LAK on r²SCAN geometries predicts that the nearest metal to an H on metal at an O vacancy holding one H (charge +1) in amorphous In-Ga-Zn-O (In:Ga:Zn = 3:1:1) (remark: such values missed their lab check; a learned potential made the glass) has a site-averaged magnitude of the ⁶⁷Zn NMR quadrupolar coupling C_Q (6 such Zn sites) of 19.2 MHz, a min abs(C_Q) of ⁶⁷Zn over 6 sites where the atom is Zn of 9.0 MHz, an upper end of the range of ⁶⁷Zn C_Q magnitudes across 6 sites occupied by zinc of 31.8 MHz and a 1σ dispersion in the magnitude of C_Q (e²qQ/h) for ⁶⁷Zn over 6 zinc sites of 8.1 MHz.
HSE06 on r²SCAN geometries predicts that a metal with a share of the trapped electrons at interstitial H (charge -1; with two electrons trapped on metals) in amorphous In-Ga-Zn-O (In:Ga:Zn = 4:1:1) (remark: such values missed their lab check; a learned potential made the glass; most sites may ionize in a larger cell; some sites include a lasting rearrangement of the glass; most sites are probably less stable than at charge +1) has a site-averaged magnitude of the ⁶⁷Zn NMR quadrupolar coupling C_Q (4 such Zn sites) of 30.6 MHz, a min abs(C_Q) of ⁶⁷Zn over 4 sites where the atom is Zn of 17.2 MHz, an upper end of the range of ⁶⁷Zn C_Q magnitudes across 4 sites occupied by zinc of 48.5 MHz and a 1σ dispersion in the magnitude of C_Q (e²qQ/h) for ⁶⁷Zn over 4 zinc sites of 15.4 MHz.
DFT-r2SCAN predicts that the nearest metal to an H on metal at an O vacancy holding one H (charge -1; with two electrons trapped on metals) in amorphous In-Ga-Zn-O (In:Ga:Zn = 3:2:1) (remark: such values missed their lab check; a learned potential made the glass; most sites may ionize in a larger cell; some sites include a lasting rearrangement of the glass; most sites are probably less stable than at charge +1) has a site-averaged magnitude of the ⁶⁷Zn NMR quadrupolar coupling C_Q (4 such Zn sites) of 16.9 MHz, a min abs(C_Q) of ⁶⁷Zn over 4 sites where the atom is Zn of 7.8 MHz, an upper end of the range of ⁶⁷Zn C_Q magnitudes across 4 sites occupied by zinc of 29.5 MHz, a 1σ dispersion in the magnitude of C_Q (e²qQ/h) for ⁶⁷Zn over 4 zinc sites of 9.3 MHz, a ⁷¹Ga nuclear quadrupole coupling constant C_Q (mean absolute value, 15 sites with Ga in that position) of 21.6 MHz and a magnitude of the weakest ⁷¹Ga NMR quadrupolar coupling C_Q among 15 such Ga sites of 10.2 MHz.